Compound & Symmetry & System & Theory & Remark & NQCC of ¹¹⁵In [MHz] & Spin-up minus spin-down electron count in the atom's Voronoi cell [electrons] \\
\hline
InGaZnO4 & P2/m, #10 & Cr_Ga defect, Ga and Zn ordered in rows, charge 0, spin 3/2, about Cs symmetry, nucleus: In with 6 O at 2.16 to 2.25 Å, 3.67 Å from the atom with the most spin & DD-PBE0 on HSE06 geometries & - & 207 & 0.002 \\
cubic In2O3 & - & Mg_In defect, charge 0, spin 1/2, on the In site with 6 O at a mean 2.19 Å, about C2 symmetry, nucleus: In with 5 O at 2.12 to 2.21 Å, 2.51 Å from the atom with the most spin, mean of 2 alike & r2SCAN on HSE06 geometries & a lower, rearranged state exists & -110 & -0.001 \\